Calculated properties

bare amorphous InGaZnO4, surface Zn atom (bonded to 3 O, and to O of the adsorbate; 1.6 Å below the adsorbate-free surface's top heavy atom) beside intact adsorbed W(CO)6, coverage 0.86 per nm² | PBEsol ΔSCF on r²SCAN+rVV10 geometries (remark: its lab check passed, but had no case like this; one small patch, and a learned potential made the glass; its calibration, in a metal, may not carry over; a bond of the surface opens) | core-level Zn 2p3/2 binding energy (from the vacuum level of the adsorbate-free surface, calibrated to one measured line): 1027.31 eV
bare wurtzite ZnO(10-10), surface Zn atom (bonded to 3 O; 1.0 Å below the adsorbate-free surface's top heavy atom) beside the adsorbed product of the step Hf(NEtMe)4 → Hf(NEtMe)3* + NEtMe*, coverage 0.75 per nm² | PBEsol ΔSCF on r²SCAN+rVV10 geometries (remark: its lab check passed, but had no case like this; its calibration, in a metal, may not carry over; the product may have lower forms) | core-level Zn 2p3/2 binding energy (from the vacuum level of the adsorbate-free surface, calibrated to one measured line): 1026.66 eV